| Compound | Case | Functional | Remark | Energy of segregation from the centre of the film (negative if favourable) [eV per Sr] |
|---|---|---|---|---|
| a free-standing (001) film of 6 cation layers cut from antipolar orthorhombic (Pbca) Hf0.5Zr0.5O2 | indexed on a 10.0 × 5.2 × 5.1 Å cell, Hf and Zr in alternate planes, bare, doped with 1 Sr for Hf and 1 O vacancy per 53 Å² cell, dopants in the second cation layer | r2SCAN on r2SCAN+rVV10 geometries | the same calculation in r2SCAN+rVV10 missed its lab check; includes a lasting rearrangement of the host; the doped film is only metastable with the dopants in the middle; includes a rearrangement of a face with the dopants in the middle | -1.275 |